First-principles data

MoP (space group P-6m2), Ga impurity, rich limits set by the pure elements or spontaneous vacancies, ignoring other compounds
functional: PBEsol on r2SCAN geometries
remark: the same calculation in r2SCAN missed its lab check; this route is in doubt
equilibrium Ea for Mo-vacancy-assisted diffusion from the ground-state site, Mo-rich: 9.26 eV
activation energy for Mo-vacancy-mediated diffusion at equilibrium under P-rich conditions, referenced to the most stable site: 4.68 eV

Mo₂C (space group Pbcn), Ir impurity, rich limits set by the pure elements or spontaneous vacancies, ignoring other compounds
functional: optB86b-vdW on r2SCAN geometries
remark: the same calculation in r2SCAN missed its lab check
equilibrium Ea for Mo-vacancy-assisted diffusion from the ground-state site, Mo-rich: 5.03 eV
activation energy for Mo-vacancy-mediated diffusion at equilibrium under C-rich conditions, referenced to the most stable site: 4.75 eV